Task: estimate the MACE-MPA-0 (machine-learned potential) result for Fe4Cu3Pt2 intermetallic (Imm2) (remark: without LO-TO splitting).
Answer: ω_max(Γ) 218 cm-1

Q: What does PBEsol give for MnGe2SSe2 (Imm2)?
A: The ΔHf is -0.25 eV per atom.

Q: What does r2SCAN give for BiSbSTe2 (Imm2)?
A: The ΔHf is 0.01 eV per atom.

Q: What does HSE06 give for the barium zinc oxide Ba2ZnO3 (Immm)?
A: The a is 3.724 Å, the b lattice parameter is 4.269 Å, the unit cell dimension c is 13.24 Å, the D_calc is 6.122 g/cm3, the mean nearest-neighbour (NN) spacing is 2.242 Å and the d_min(Ba–first shell) is 2.696 Å.

Q: What does PBEsol give for InAsS4 (I-4)?
A: The a is 5.706 Å, the unit cell dimension c is 9.259 Å, the D_calc is 3.503 g/cm3 and the mean nearest-neighbour (NN) spacing is 2.236 Å.

Q: What does PBEsol give for the yttrium tin nitride YSn3N4 (P63/mmc)?
A: The volume is 14.3 Å3/atom.

Q: What does PET-OMat-S (machine-learned potential) give for the zirconium tantalum silicide Zr3Ta3Si4 (Amm2) (remark: without LO-TO splitting)?
A: The ω_max(Γ) is 457 cm-1.

Q: What does LDA give for Mg2Zn2SSe2Te (Amm2)?
A: The me* is 0.15 m₀.

Task: estimate the r2SCAN result for InCuSb (F-43m).
Answer: D_calc 7.490 g/cm3, mean nearest-neighbour (NN) spacing 2.785 Å, a 6.432 Å and Cu-site bond length averaged over the 8 nearest neighbours 2.785 Å

Task: estimate the HSE06 result for Zn2Pb2Se3Te (C2) (remark: doubtful: it includes the strain energy of another functional's geometry).
Answer: ΔHf -0.53 eV per atom

Q: What does r2SCAN give for the strontium vanadium oxide SrV2O4 (Cmcm)?
A: The theoretical band gap Eg is 0.00 eV.

Q: What does r²SCAN+SOC give for hcp zinc (P63/mmc)?
A: The mean density of states in a window of roughly ±0.2 eV centred on EF is 0.172 states/eV per atom.

Task: estimate the PET-MAD-S 1.6 (machine-learned potential) result for CuGa2AsSe2 (I-4m2).
Answer: Hill shear modulus 31.85 GPa, polycrystalline Young's modulus (Hill) 81.80 GPa, elastic constant C11 112.6 GPa, elastic constant C12 26.58 GPa, elastic constant C13 49.38 GPa and elastic constant C33 92.25 GPa

Task: estimate the DD-RSH-CAM result for C12H12S4 (P21/c) (at 1 GPa).
Answer: theoretical band gap Eg 3.15 eV

Task: estimate the PBEsol result for TaRu4Al3 intermetallic (P4/mmm).
Answer: elastic constant C33 403.9 GPa, elastic constant C44 117.2 GPa, ν (Hill average) 0.281, isotropic aggregate VP 6.318 km/s, transverse sound velocity vt of the polycrystalline aggregate 3.486 km/s and θD^el 482.6 K

Q: What does r2SCAN give for the cesium lithium chromium hydride Cs2LiCrH6 (P-3m1) (spins alternating (10-11) planes)?
A: The D_calc is 3.242 g/cm3 and the mean nearest-neighbour (NN) spacing is 2.055 Å.